Compound & Space group & Functional & Magnetization M [μ_B/atom] \\
\hline
antiperovskite Mn3ZnN & Pm-3m & DFT (r2SCAN) & 2.06 \\
orthorhombic Mn$_{2}$C & Pnnm & r²SCAN+rVV10 & 1.74 \\